DFT (PBEsol) gives CeIr (space group Cmcm) a log10 of the Kondo temperature T_K in K of 4.0, a Kondo-model probability of an empty cerium 4f shell of 42 % and a 4f hybridization strength averaged over the 3 eV below the Fermi level of 329 meV.